Computed values

Task: estimate the PBEsol result for IrRhCdGa (#216).
Answer: mean density of states in a window of roughly ±0.2 eV centred on EF 0.301 states/eV per atom, average band velocity magnitude at EF 7.560 10⁵ m/s, Hill shear modulus 63.14 GPa, Hill-averaged Young's modulus 171.7 GPa, C11 273.6 GPa and C12 169.7 GPa

Q: What does PBEsol give for Nb2Cu3 (#71)?
A: The mean density of states in a window of roughly ±0.2 eV centred on EF is 0.707 states/eV per atom, the Hill shear modulus is 38.68 GPa, the Hill-averaged Young's modulus is 108.3 GPa, the polycrystalline Poisson's ratio ν (Hill average) is 0.400, the longitudinal sound velocity vl (polycrystalline) is 5.073 km/s and the shear sound speed (polycrystalline) is 2.074 km/s.

Task: estimate the r2SCAN result for Ag3BiTe4 (C2/m).
Answer: mean density of states in a window of roughly ±0.2 eV centred on EF 0.366 states/eV per atom

Task: estimate the LDA result for Lu2PtPd (Fm-3m).
Answer: mean density of states in a window of roughly ±0.2 eV centred on EF 0.505 states/eV per atom

Q: What does MS-B86bl give for GeP (#187)?
A: The mean density of states in a window of roughly ±0.2 eV centred on EF is 0.404 states/eV per atom and the average band velocity magnitude at EF is 11.10 10⁵ m/s.

Q: What does r2SCAN+rVV10 give for ScCu3 (#194) (in the unit cell of ScRh3)?
A: The mean density of states in a window of roughly ±0.2 eV centred on EF is 0.547 states/eV per atom.

Task: estimate the r2SCAN result for Ru2Cu2Zn3Cd (Fmmm) (+2% biaxial strain in the (001) plane, other dimensions held).
Answer: mean density of states in a window of roughly ±0.2 eV centred on EF 0.406 states/eV per atom, strain energy per atom 12.01 meV/atom and average in-plane normal stress (+ tensile, − compressive) 6.582 GPa

Task: estimate the r2SCAN+SOC result for LaPtSi (#109) (ε_biax = -1.5% in the (001) plane).
Answer: mean density of states in a window of roughly ±0.2 eV centred on EF 0.554 states/eV per atom and average in-plane normal stress (+ tensile, − compressive) -2.492 GPa

Task: estimate the LDA+U result for BaLu2O3 (P-3m1).
Answer: mean density of states in a window of roughly ±0.2 eV centred on EF 0.370 states/eV per atom

Q: What does rev-vdW-DF2 give for Na2NiO2 (#166) (in the unit cell of Ag2NiO2)?
A: The mean density of states in a window of roughly ±0.2 eV centred on EF is 0.536 states/eV per atom, the spin polarisation of the electronic states near the Fermi level is 84.90 % and the max. atomic spin moment ms is 0.873 μ_B.

Q: What does r2SCAN+SOC give for Mg2ScCu (#99)?
A: The mean density of states in a window of roughly ±0.2 eV centred on EF is 0.501 states/eV per atom.

Q: What does HSE06 give for Mg3Hf4Zr2 (P-1) (at 3 GPa)?
A: The mean density of states in a window of roughly ±0.2 eV centred on EF is 0.383 states/eV per atom.